Compound; Space group; Functional; Remark; Net moment [μB/atom]
KTi2O4; Pmmn; r²SCAN; the magnetic order is undecided; 0.0
ZrSnN₂ (zirconium tin nitride); P2/m, #10; HSE06; -; 0.0